Calculated properties

B-doped Cu Σ5 (210)[001] symmetric tilt grain boundary (fcc) (ground-state interstitial site, Γ = 1/0.86 atoms/nm²) was studied in DFT (r2SCAN) (remark: this method missed its lab check), where its segregation energy from an interstitial site in bulk Cu (negative if bound) equals -1.61 eV.